Simulation summary

orthorhombic lithium magnesium indium oxide LiMgInO3 (Imm2); HSE06 hybrid DFT; calculated band gap: 4.18 eV
Cd3Mn2SeTe4 (I-4m2), on the lattice of Cd3Zn2SeTe4; HSE06 hybrid DFT; calculated band gap: 1.62 eV
tetragonal lead tin selenide PbSnSe2 (P4/mmm), (001)-plane biaxial strain: -0.8%; sX-LDA; calculated band gap: 0.00 eV
Pb5Se4Te (R-3m); LAK; calculated band gap: 1.05 eV